Calculations on RbLi2RuCl8 [P-1] with r2SCAN+rVV10 yield an energy above hull of 88 meV/atom, a cohesive energy of 3.18 eV/atom and a density of 2.63 g/cm³.